Computed values

At the r²SCAN level, ScPtGe (space group Pnma) shows a principal EFG component Vzz at the Sc site of 0.32 ×10²¹ V/m², a quadrupole asymmetry parameter for scandium of 0.45, a size of the Sc NMR quadrupolar coupling CQ of 1.69 MHz, a max. NQR freq. (Sc) of 0.355 MHz, a principal EFG component Vzz at the Ge site of 7.02 ×10²¹ V/m² and a quadrupole asymmetry parameter for germanium of 0.23.
At the r²SCAN level, RhPt3B (space group Immm) shows a Re εr at 633 nm wavelength of -11 and an imaginary permittivity ε″ at 633 nm of 15.
At the r²SCAN level, NaBaMoN3 (space group C2/c) shows a hole mass along an axis tilted 4° from [101] of 0.87 mₑ, a hole mass along an axis tilted 8° from [10−1] of 1.1 mₑ and a hole effective mass along [010] of 11 mₑ.
According to r2SCAN+U shifted to the HSE06 gap, TbFe3(BO3)4 (space group R32) (remark: 4f levels left out) has a threshold energy for direct absorption of 1 per micrometer of 3.89 eV, a calculated E_onset − Eg of 0.11 eV, a threshold energy for direct absorption of 10 per micrometer of 4.19 eV, an α_direct at λ = 589 nm of 0.00 per μm and an ideal solar cell efficiency η (thickness L = 0.5 μm, direct absorption) of 0.1 %.